Q: What does r2SCAN+D3(BJ) give for rhombohedral Sr$_{3}$Bi$_{2}$Se$_{4}$Te$_{2}$ (R-3m, rhombohedral)?
A: The second-order elastic constant C$_{13}$ is 22.05 GPa, the second-order elastic constant C$_{33}$ is 45.31 GPa, the second-order elastic constant C$_{44}$ is 24.42 GPa and the Poisson's ratio from the Hill-averaged bulk and shear moduli is 0.238.